Calculations on the GaAs/In0.625Al0.25Ga0.125As0.3125P0.6875 interface on GaAs(001) with HSE06 with spin–orbit coupling yield a CBM of In0.625Al0.25Ga0.125As0.3125P0.6875 relative to GaAs of 0.0925 eV, a VBM of GaAs relative to In0.625Al0.25Ga0.125As0.3125P0.6875 of 0.318 eV, a theoretical band gap of GaAs of 1.30 eV and a theoretical band gap of In0.625Al0.25Ga0.125As0.3125P0.6875 of 1.72 eV.